Calculations on the (10-12) facet of TiTaB2N (#156) with PBEsol yield a surface energy of 3.06 J/m².
Calculations on the (100) facet of KNaAg2(NO3)2F2 (#44) with r2SCAN yield a surface energy of 0.20 J/m².
With r2SCAN, we obtain for the (100) facet of delta-dinickel silicide (spin polarisation off) a surface energy of 1.96 J/m².
With r2SCAN, we obtain for the (111) facet of FeTiTe (#216) (spin polarisation off) (remark: may be polar) a surface energy of 1.68 J/m².
Calculations on the (321) facet of Cs4Pt(N3)2 (#122) with r2SCAN+rVV10 yield a surface energy of 0.28 J/m².
As measured, Ge (Fd-3m) has a surface energy of 1.06 J/m² ({111} implied). With r2SCAN, we obtain for the (011) facet of germanium (#4) a surface energy of 0.87 J/m².
Calculations on the (01-18) surface of Co3Cu5 (R-3m) with r2SCAN yield a surface energy of 1.84 J/m².
With r2SCAN, we obtain for the (10-12) facet of BaSr2O3 (#164) a surface energy of 0.52 J/m².
With r2SCAN, we obtain for the (11-23) facet of Nb2Fe3Al (#194) a surface energy of 2.68 J/m².
Calculations on the (023) facet of Sc2Cr3S12 (#12) with r2SCAN yield a surface energy of 0.41 J/m².
With r2SCAN, we obtain for the (11-20) facet of AgScS2 (#156) a surface energy of 0.63 J/m².
Calculations on the (211) facet of TaFe4P2 (#136) with r2SCAN yield a surface energy of 1.62 J/m².